First-principles data

compound & symmetry & case & method & lattice constant a [Å] & lattice constant c [Å] & density [g/cm³] & mean distance to the nearest neighbour [Å] \\
\hline
Pt2S3 & R-3m & at 4.5 GPa & r²SCAN+D3(BJ) & 3.550 & 45.68 & 9.719 & 2.343 \\